Computed values

Task: estimate the r²SCAN result for alpha-NbO2 (space group I41/a) (at 600 K).
Answer: 50% thermal conductivity accumulation frequency 82 1/cm and 90% thermal conductivity accumulation frequency 206 1/cm

Q: What does r²SCAN give for Ca2LuRuO6 (space group P21/c) (at 300 K)?
A: The 50% thermal conductivity accumulation frequency is 57 1/cm and the 90% thermal conductivity accumulation frequency is 178 1/cm.

Q: What does r²SCAN give for RhLiS4 (space group P21/c, #14) (at 300 kelvin)?
A: The 50% thermal conductivity accumulation frequency is 88 1/cm and the 90% thermal conductivity accumulation frequency is 173 1/cm.

Q: What does r²SCAN give for Hg2Ge2AsP3 (space group C2) (at 600 K)?
A: The 50% thermal conductivity accumulation frequency is 26 1/cm and the 90% thermal conductivity accumulation frequency is 122 1/cm.

Task: estimate the r²SCAN result for HfBa3F10 (space group Cmcm, #63) (at 300 kelvin).
Answer: 50% thermal conductivity accumulation frequency 48 1/cm and 90% thermal conductivity accumulation frequency 345 1/cm

Task: estimate the r²SCAN result for Ni3Tl2Se4 (space group Fmmm, #69) (at 300 kelvin).
Answer: 50% thermal conductivity accumulation frequency 82 1/cm and 90% thermal conductivity accumulation frequency 163 1/cm

Task: estimate the r2SCAN+rVV10 result for Er(OH)2Cl (space group P21/m) (at 300 K).
Answer: 50% thermal conductivity accumulation frequency 56 1/cm and 90% thermal conductivity accumulation frequency 160 1/cm

Q: What does r2SCAN+U give for Mn6OF11 (space group C2, #5) (at 300 kelvin)?
A: The 50% thermal conductivity accumulation frequency is 65 1/cm and the 90% thermal conductivity accumulation frequency is 168 1/cm.

Q: What does r²SCAN give for AlGaCa2O5 (space group Ima2, #46) (at 300 kelvin)?
A: The 50% thermal conductivity accumulation frequency is 73 1/cm and the 90% thermal conductivity accumulation frequency is 336 1/cm.

Task: estimate the r2SCAN+rVV10 result for SrGeSe2 (space group Pmc21, #26) (at 600 kelvin).
Answer: 50% thermal conductivity accumulation frequency 50 1/cm and 90% thermal conductivity accumulation frequency 120 1/cm

Task: estimate the r²SCAN result for Ca3Na2Si3O10 (space group C2/c, #15) (at 300 kelvin).
Answer: 50% thermal conductivity accumulation frequency 67 1/cm and 90% thermal conductivity accumulation frequency 178 1/cm

Q: What does r²SCAN give for Pd2B (space group Pnnm, #58) (at 300 kelvin)?
A: The 50% thermal conductivity accumulation frequency is 71 1/cm and the 90% thermal conductivity accumulation frequency is 151 1/cm.

Task: estimate the r²SCAN result for β-TeO3 (at 600 kelvin).
Answer: 50% thermal conductivity accumulation frequency 107 1/cm and 90% thermal conductivity accumulation frequency 184 1/cm

Q: What does r2SCAN+U+rVV10 give for PdMn2O6 (space group P-31m, #162) (at 600 kelvin)?
A: The 50% thermal conductivity accumulation frequency is 120 1/cm and the 90% thermal conductivity accumulation frequency is 278 1/cm.

Q: What does r²SCAN give for Ca2P2O7 (space group P21/c) (at 300 K)?
A: The 50% thermal conductivity accumulation frequency is 63 1/cm and the 90% thermal conductivity accumulation frequency is 236 1/cm.

Task: estimate the r2SCAN+U result for 2H-AgCoO2 (space group P63/mmc) (at 300 K).
Answer: 50% thermal conductivity accumulation frequency 150 1/cm and 90% thermal conductivity accumulation frequency 320 1/cm